Calculated properties

* wurtzite GaN (space group P63mc), Mn on Ga's site next to a vacancy of Ga, charge -2, spin 3/2, about Cs symmetry, nucleus: Ga with 4 N at 1.85 to 1.98 Å, 3.17 Å from the atom with the most spin, mean of 2 alike: HSE (remark: may be spin-contaminated; the isotropic part lacks core polarization) smallest-magnitude principal value of the ⁶⁹Ga hyperfine tensor 19.5 MHz, ⁶⁹Ga A-tensor eigenvalue of intermediate magnitude 20.2 MHz, largest-magnitude principal value of the ⁶⁹Ga hyperfine tensor 24.0 MHz